Sr2FeSbO6 (space group C2/m) | r2SCAN+U | magnetic moment per atom 0.00 μ_B/atom
orthorhombic V₃CrRu₄ (space group Pmmm) | DFT (r2SCAN) | wavelength of the dip in reflectivity 730 nm | R_min at the reflectivity dip 59 %